Q: What does r2SCAN+rVV10 give for NaTlF<sub>4</sub> (P4/mmm)?
A: The shear modulus is 33 GPa and the Young's modulus is 86 GPa.

Q: What does DFT (PBEsol) give for Ti<sub>5</sub>H<sub>4</sub>S<sub>2</sub> (I4/mmm)?
A: The shear modulus is 63 GPa and the Young's modulus is 157 GPa.

Task: estimate the DFT (r2SCAN) result for V<sub>2</sub>FePd<sub>3</sub> (P4/mmm) (NM calculation).
Answer: shear modulus 72.6 GPa and Young's modulus 196 GPa

Q: What does DFT (PBEsol) give for BaAgAl<sub>4</sub>Si<sub>2</sub> (R-3m)?
A: The shear modulus is 34 GPa and the Young's modulus is 87 GPa.

Q: What does DFT (r2SCAN) give for Ba<sub>3</sub>ZnO<sub>4</sub> (R-3c)?
A: The shear modulus is 34 GPa and the Young's modulus is 89 GPa.

Q: What does DFT (r2SCAN) give for Na3SbO4 (P2/c)?
A: The shear modulus is 51 GPa and the Young's modulus is 126 GPa.

Q: What does r2SCAN+rVV10 give for HgTe2 (P3221)?
A: The shear modulus is 14 GPa and the Young's modulus is 34 GPa.

Q: What does DFT (r2SCAN) give for BaB<sub>6</sub>O<sub>10</sub> (P2<sub>1</sub>3)?
A: The shear modulus is 40 GPa and the Young's modulus is 95 GPa.

Q: What does DFT (r2SCAN) give for ordered W<sub>0.5</sub>Mo<sub>0.5</sub>O<sub>3</sub> (Pc)?
A: The shear modulus is 41 GPa and the Young's modulus is 93 GPa.

Q: What does r2SCAN+rVV10 give for (COS)(CO<sub>2</sub>)<sub>5</sub> (P2<sub>1</sub>)?
A: The shear modulus is 4 GPa and the Young's modulus is 11 GPa.

Task: estimate the r2SCAN+rVV10 result for Ca15Mg6Sb4As2S12 (C2/m).
Answer: shear modulus 37 GPa and Young's modulus 90 GPa

Task: estimate the DFT (r2SCAN) result for SrLaYO<sub>4</sub> (Pnma).
Answer: shear modulus 57 GPa and Young's modulus 144 GPa